am-InGaZnO4, O atom (bonded to 1 In, 2 Ga and 1 Zn at 1.88 to 2.18 Å), melt-quench model no. 7, without defects
functional: r2SCAN with semicore states
remark: such values missed their lab check; a learned potential made the glass
quadrupole coupling C_Q of ¹⁷O: -3.16 MHz

amorphous In-Ga-Zn oxide (In:Ga:Zn = 2:1:1), O atom (bonded to 2 In and 2 Zn; 3.06 Å from the defect) at an O vacancy (charge 0; the missing O was bonded to 1 In, 1 Ga and 1 Zn; nearest metals Ga at 1.5 Å, In at 1.7 Å, Zn at 2.0 Å, Ga at 3.1 Å and Zn at 3.5 Å)
functional: HSE06 on r2SCAN geometries
remark: such values missed their lab check; a learned potential made the glass
quadrupole coupling C_Q of ¹⁷O: -1.75 MHz

amorphous InGaZnO_x (In/Ga/Zn molar ratio 1/2/1), O atom (bonded to 1 Ga and 2 Zn; to 1 Ga and 3 Zn without the defect; 2.41 Å from the defect) at interstitial H (charge +1; as a hydroxyl; nearest metals Zn at 2.3 Å, Ga at 2.5 Å, In at 2.7 Å, Zn at 2.8 Å and Ga at 3.0 Å)
functional: LAK on r2SCAN geometries
remark: such values missed their lab check; a learned potential made the glass; includes a lasting rearrangement of the glass
quadrupole coupling C_Q of ¹⁷O: 4.29 MHz

amorphous Ga-Zn oxide (Ga:Zn = 1:2), O atom (bonded to 1 Ga and 2 Zn at 1.81 to 1.95 Å) (the lower in coupling of 2 such), defect-free, quenched sample 1
functional: r2SCAN
remark: such values missed their lab check; a learned potential made the glass; the sign means little, as η is near 1
quadrupole coupling C_Q of ¹⁷O: 4.07 MHz
field-gradient asymmetry η: 0.93

amorphous InGaZnO_x (In/Ga/Zn molar ratio 3/1/1), O atom (bonded to 4 In; 3.82 Å from the defect) at interstitial H (charge +1; as a hydroxyl; nearest metals In at 2.4 Å, In at 2.5 Å, In at 2.6 Å, Ga at 3.1 Å and In at 3.1 Å)
functional: LAK on r2SCAN geometries
remark: such values missed their lab check; a learned potential made the glass
quadrupole coupling C_Q of ¹⁷O: 2.42 MHz

amorphous InGaZnO_x (In/Ga/Zn molar ratio 1/3/2), O atom (bonded to 1 In, 2 Ga and 1 Zn at 1.88 to 2.30 Å), melt-quench model no. 3, without defects
functional: r2SCAN
remark: such values missed their lab check; a learned potential made the glass
quadrupole coupling C_Q of ¹⁷O: -1.96 MHz
field-gradient asymmetry η: 0.76

amorphous InGaZnO_x (In/Ga/Zn molar ratio 2/2/1), O atom (bonded to 3 In and 1 Ga; 2.94 Å from the defect) at interstitial H (charge -1; as a hydroxyl; nearest metals In at 2.6 Å, In at 2.8 Å, In at 2.9 Å, Ga at 3.0 Å and In at 3.1 Å)
functional: HSE06 on r2SCAN geometries
remark: such values missed their lab check; a learned potential made the glass; the structure isn't a minimum in HSE06; metals trap two of the electrons, and in HSE06 such forms are almost never as stable as charge +1; includes a lasting rearrangement of the glass
quadrupole coupling C_Q of ¹⁷O: 1.66 MHz

amorphous InGaZnO_x (In/Ga/Zn molar ratio 10/1/1), O atom (bonded to 4 In; 3.75 Å from the defect) at interstitial H (charge -1; as a hydroxyl; nearest metals In at 2.6 Å, In at 2.7 Å, In at 2.7 Å, In at 2.8 Å and In at 2.9 Å)
functional: r2SCAN
remark: such values missed their lab check; a learned potential made the glass; it may ionize in a larger cell; metals trap two of the electrons, and in HSE06 such forms are almost never as stable as charge +1; the sign means little, as η is near 1
quadrupole coupling C_Q of ¹⁷O: 1.90 MHz
field-gradient asymmetry η: 0.92

amorphous InGaZnO_x (In/Ga/Zn molar ratio 4/2/3), O atom (bonded to 3 In and 1 Zn at 1.98 to 2.38 Å), melt-quench model no. 4, without defects
functional: LAK on r2SCAN geometries
remark: such values missed their lab check; a learned potential made the glass
quadrupole coupling C_Q of ¹⁷O: 2.41 MHz

amorphous InGaZnO_x (In/Ga/Zn molar ratio 1/3/6), O atom (bonded to 1 Ga and 2 Zn; 3.31 Å from the defect) at an O vacancy holding one H (charge -1; as H on metal; the missing O was bonded to 1 Ga and 3 Zn; nearest metals Zn at 1.4 Å, Zn at 1.4 Å, Zn at 1.6 Å, Zn at 3.4 Å and Zn at 3.4 Å)
functional: HSE06 on r2SCAN geometries
remark: such values missed their lab check; a learned potential made the glass; metals trap two of the electrons, and in HSE06 such forms are almost never as stable as charge +1
quadrupole coupling C_Q of ¹⁷O: 5.52 MHz

amorphous In-Ga-Zn oxide (In:Ga:Zn = 1:1:2), O atom (bonded to 1 In, 1 Ga and 2 Zn at 1.95 to 2.16 Å), defect-free, quenched sample 4
functional: LAK on r2SCAN geometries
remark: such values missed their lab check; a learned potential made the glass
quadrupole coupling C_Q of ¹⁷O: -2.07 MHz

amorphous InGaO_x (In/Ga = 3/1), O atom (bonded to 4 In at 2.06 to 2.20 Å), melt-quench model no. 1, without defects
functional: HSE06 on r2SCAN geometries
remark: such values missed their lab check; a learned potential made the glass; the sign means little, as η is near 1
quadrupole coupling C_Q of ¹⁷O: 1.29 MHz

amorphous GaZnO_x (Ga/Zn = 1/1), O atom (bonded to 2 Ga and 1 Zn; 3.13 Å from the defect) at an O vacancy (charge +2; the missing O was bonded to 1 Ga and 3 Zn; nearest metals Zn at 2.0 Å, Zn at 2.3 Å, Zn at 2.5 Å, Ga at 3.2 Å and Ga at 3.2 Å)
functional: HSE06 on r2SCAN geometries
remark: such values missed their lab check; a learned potential made the glass; includes a lasting rearrangement of the glass
quadrupole coupling C_Q of ¹⁷O: 5.21 MHz

amorphous InGaZnO_x (In/Ga/Zn molar ratio 5/1/3), O atom (bonded to 3 In and 1 Zn; 3.63 Å from the defect) at an O vacancy (charge 0; the missing O was bonded to 2 In and 2 Zn; nearest metals Zn at 1.7 Å, Zn at 1.8 Å, In at 2.4 Å, In at 2.7 Å and Zn at 2.7 Å)
functional: HSE06 on r2SCAN geometries
remark: such values missed their lab check; a learned potential made the glass
quadrupole coupling C_Q of ¹⁷O: 1.44 MHz

amorphous InZnO_x (In/Zn = 2/1), O atom (bonded to 3 In at 2.10 to 2.16 Å), melt-quench model no. 1, without defects
functional: HSE06 on r2SCAN geometries
remark: such values missed their lab check; a learned potential made the glass
quadrupole coupling C_Q of ¹⁷O: 3.63 MHz